Calculated properties

α-Cr2O3 was studied in PBE (remark: doubtful), where its mean electron effective mass equals 3.63 electron masses. Within LDA, rhombohedral Sn2PbMgO6 in R3, No. 146 is found to have a mean electron effective mass of 0.70 electron masses. Within PBE+D3(BJ), trigonal ZnCd2Cl6 in P-3m1, No. 164 (+4.5% uniaxial strain along [11-20], other dimensions held) is found to have a mean electron effective mass of 0.39 electron masses. Within PBEsol, a freestanding sheet of GeSe (remark: doubtful) is found to have a mean electron effective mass of 0.19 electron masses.